Compound  Case  Theory  Remark  Ionization potential [eV]
ScTeCl  ultrathin sheet  r2SCAN  -  7.25
GeSnS₂Se₂  ultrathin sheet, uniaxial Δa/a0 = -2.4%, with a the shortest lattice vector  HSEsol  -  6.31
In2SeS  sheet, -1.5% biaxial strain in its plane  HSE06@PBE  doubtful  6.78
TiHfAs₂Br₂  ultrathin sheet, +2% equibiaxial in-plane strain  LDA  doubtful  5.65
Mn₂AsPS₆  ultrathin sheet, +1.5% equibiaxial in-plane strain  r2SCAN  doubtful  5.73
GeS₂  ultrathin sheet  PBEsol  -  5.58
BN  ultrathin sheet, +2% equibiaxial in-plane strain  HSE06@PBE  -  6.70
As₂Se₃  ultrathin sheet, uniaxially strained by +2.4% along a shortest lattice vector, transverse dimensions unchanged  HSE06+D3(BJ)  -  5.55
MoCrO₆  ultrathin sheet  r2SCAN  doubtful  8.72
InSe  ultrathin sheet  PBEsol  -  6.01
BiSbSeTe₂  ultrathin sheet  r2SCAN  -  5.37
MoSSe  ultrathin sheet, +1.5% equibiaxial in-plane strain  r2SCAN  doubtful  5.56
NiRuI₆  ultrathin sheet  PBEsol  -  5.23
CaH₂O₂  ultrathin sheet  revPBE+D3(BJ)  -  4.85
SnGeO₂  ultrathin sheet, uniaxially strained by +2.4% along a shortest lattice vector, transverse dimensions unchanged  PBE  -  5.40
SnSSe  ultrathin sheet  PBEsol  doubtful  6.31